Calculated properties

solid Re(C10H8N)(CO)3 (C10H8N has SMILES C1=C[N-]C(=C2C=CC=C2)C=C1), molecular crystal, SG P21/c, 4 f.u./primitive cell | r2SCAN+rVV10//rev-vdW-DF2 (remark: the same calculation in rev-vdW-DF2 missed its lab check on differences between like compounds; melting and decomposition are ignored; a very soft mode may overstate the entropy and pressure) | base-10 logarithm of the vapor pressure in Pa at 25 °C -4.2 | base-10 logarithm of the vapor pressure in Pa at 50 °C -2.5 | base-10 logarithm of the vapor pressure in Pa at 100 °C 0.2 | base-10 logarithm of the vapor pressure in Pa at 150 °C 2.2 | sublimation temperature at 1 Torr vapor pressure 420 K
Se2Cl2(s), molecular crystal, SG P21/c, 4 f.u./primitive cell | r2SCAN-D4//rev-vdW-DF2 (remark: the same calculation in rev-vdW-DF2 missed its lab check on differences between like compounds; melting and decomposition are ignored; the crystal's bond lengths may be wrong, to judge by measurements) | base-10 logarithm of the vapor pressure in Pa at -25 °C 2.3 | base-10 logarithm of the vapor pressure in Pa at 25 °C 4.4 | base-10 logarithm of the vapor pressure in Pa at 75 °C 5.8 | sublimation temperature at 1 Torr vapor pressure 245 K